DFT results

formula, symmetry, system, theory, remark, result
α-Al₂O₃, R-3c, "Au-on-Al substitution (Au_Al), M_tot = 0 μ_B at q = +2, M_tot = 1 μ_B at q = +1", HSE06 hybrid DFT, such values missed their lab check, emission width at 0 K (electron capture at charge +2) 0.79 eV
monoclinic HfO2, P21/c, "W on Hf's site next to a vacancy of O, on the O site with 4 Hf neighbours at a mean 2.20 Å, net spin 2 μB at charge +2 and 1 μB at charge +1, in a metastable form at charge +2", r2SCAN meta-GGA, such values missed their lab check, emission width at 0 K (electron capture at charge +2) 0.47 eV
Hf1 O4 Zr1, Pc, "W–H defect pair (W_Hf–Hᵢ), net magnetization 1 μB (q = -2), 0 μB (q = -3), metastable geometry for q = -2", r2SCAN meta-GGA, the host also self-traps holes; such values missed their lab check, emission width at 0 K (hole capture at charge -3) 0.45 eV
4H-SiC, -, "Sc–C defect pair (Sc_Si–Cᵢ), at the k site of the Si sublattice, magnetization 1 μB (charge state 0) and 0 μB (charge state -1), metastable geometry in charge state -1", HISS, such values missed their lab check, emission width at 0 K (electron capture at charge 0) 0.48 eV; emission width at 0 K (hole capture at charge -1) 0.50 eV
diamond cubic Si, Fd-3m, "Bi on Si's site next to Se on Si's site, net spin 0 μB at charge +1 and 1 μB at charge 0", HISS, it has rearranged away from the named sites; such values missed their lab check, emission width at 0 K (hole capture at charge 0) 0.08 eV